{"formula": "Pb2HfTiO6", "sg": "Fm-3m", "case": "+1% equibiaxial strain in (001)", "xc": "LDA", "volume [Å^3/atom]": 13}
{"formula": "In2Ga5P2Sb5", "sg": "Cm", "xc": "PBEsol", "volume [Å^3/atom]": 27}
{"formula": "Ca2TiSnO6", "sg": "P4/mmm", "xc": "PBE", "remark": "doubtful: it includes the strain energy of another functional's geometry", "formation energy [eV atom⁻¹]": -2.5}
{"formula": "Zr3CN2", "sg": "P-3m1", "xc": "LDA", "DOS near EF (about ±0.4 eV) [states/eV per atom]": 0.300}